First-principles data

ordered LaTa0.5Nb1.5Rh2 [#21] / PET-OMat-S (machine-learned potential) / cell volume per atom: 21.4 Å^3/atom